Task: estimate the HSE06-D3(BJ)//r2SCAN+rVV10 result for the etch step (*Si)2(*SiH)CH + HCl(g) → (*Si)2CH2 + *SiHCl (HCl breaking the C-Si dimer bond; C in place of the reacting Si atom) on Si(100)-2×1 with the dangling bond of every dimer atom saturated by one H (simulation cell of 1.18 nm²) (remark: r2SCAN+rVV10 missed its lab check on barriers).
Answer: activation barrier (from the adsorbed state) 1.79 eV, transition-state energy (relative to the separated reactants) 1.51 eV, reverse barrier 3.39 eV and overall barrier (largest rise from any state to a later one) 1.79 eV

Q: What does HSE06-D3(BJ)//r2SCAN+rVV10 give for the reaction O-H* + SiMe3(OEt) → O-SiMe3* + EtOH (first ligand exchange) on hydroxylated α-Al<sub>2</sub>O<sub>3</sub>(0001) surface (15.3 bridging OH nm⁻²) (A = 1.37 nm² per surface cell) (remark: r2SCAN+rVV10 missed its lab check on barriers)?
A: The activation barrier (from the adsorbed state) is 1.63 eV, the transition-state energy (relative to the separated reactants) is 0.72 eV, the reverse barrier (from an intermediate) is 0.20 eV and the overall barrier (largest rise from any state to a later one, desorption included) is 2.37 eV.

Task: estimate the r2SCAN+rVV10 result for the reaction GaMe3 → GaMe2* + Me* (dissociative adsorption) on bare Mo(110) (1.12 nm² cell) (remark: this method missed its lab check on barriers).
Answer: activation barrier (from the adsorbed state) 0.11 eV, transition-state energy (relative to the separated reactants) -1.88 eV and reverse barrier 0.95 eV

Task: estimate the r2SCAN+rVV10 result for the reaction Ru(dmpd)2 → C14H21Ru* + H* (by C-H scission; Ru(dmpd)2 = bis(2,4-dimethylpentadienyl)ruthenium) on Cu<sub>2</sub>O(100) with 5.6 bridging OH/nm² (model of native copper oxide) (A = 1.43 nm² per cell) (remark: this method missed its lab check on barriers).
Answer: activation barrier (from the adsorbed state) 1.44 eV and transition-state energy (relative to the separated reactants) 0.42 eV

Q: What does r2SCAN+rVV10 give for the reaction AsH3(g) → AsH2* + H* (dissociative adsorption) at the two atoms of one dimer (bare Ge and bare Ge) on clean 2×1 two-atomic-layer Ge film on Si(001) (A = 2.36 nm² per surface cell) (remark: this method missed its lab check on barriers)?
A: The activation barrier (from the adsorbed state) is 0.79 eV, the transition-state energy (relative to the separated reactants) is -0.05 eV and the reverse barrier is 1.69 eV.

Q: What does HSE06-D3(BJ)//r2SCAN+rVV10 give for the reaction Cl* + H* → HCl(g) (recombinative desorption) at an atom of a step's edge and a top atom bonded to it (C-Cl and Si-H) on 4H-polytype SiC, (0001) surface with bilayer steps, remaining dangling bonds terminated by H (A = 2.62 nm² per surface cell) (remark: r2SCAN+rVV10 missed its lab check on barriers; a higher saddle may lie on the way; a lower path may exist; other bonds change too; the saddle covers only part of the step; the surface rearranged as it relaxed)?
A: The activation barrier is 2.78 eV and the overall barrier (largest rise from any state to a later one, desorption included) is 4.12 eV.

Task: estimate the optB88-vdW//r2SCAN+rVV10 result for the reaction WF6 → WF5* + F* (opening one of the surface's Si-N bonds) on amorphous Si3N4 with 4.3 NH2 and 4.3 NH per nm² (1.16 nm² cell) (remark: r2SCAN+rVV10 missed its lab check on barriers; a higher saddle may lie on the way; an unconfirmed saddle; its edge-sharing tetrahedra may be unusually reactive; one patch of a glass that a learned potential made; the adsorbed molecule has a nearly broken bond; the slab has a lower form).
Answer: activation barrier (from the adsorbed state) 0.74 eV

Q: What does RPBE//r2SCAN+rVV10 give for the etch step HF(g) → F (on 1 Ga) + H (on 1 O) (HF splitting its H-F bond, starting over Ga and O) on fluorinated β-Ga2O3(010), with 2.9 terminal F and 8.7 bridging F per nm² (simulation cell of 1.37 nm²) (remark: not checked against measurements; a higher saddle may lie on the way; the surface is metastable, as it has a lower form)?
A: The activation barrier (from the adsorbed state) is 1.06 eV, the transition-state energy (relative to the separated reactants) is 0.34 eV and the reverse barrier is 0.28 eV.